First-principles data

Q: What does BEEF-vdW + harmonic transition-state theory on rescaled rev-vdW-DF2 geometries and vibrations give for outward N diffusion at stepped Mo(321) (least tightly bound of 6 adsorbed N per cell (10.8 per nm²), returning to its most stable surface site from its most stable site up to 2.15 Å below, with the others kept on the surface) (remark: not checked against measurements; metastable, as a structure with another adatom moved lies lower; a whole plane shifted sideways, so it may depend on the slab's size)?
A: The lg(k/s⁻¹) at 200 °C is -0.1, the lg(k/s⁻¹) at 300 °C is 2.2 and the lg(k/s⁻¹) at 400 °C is 3.9.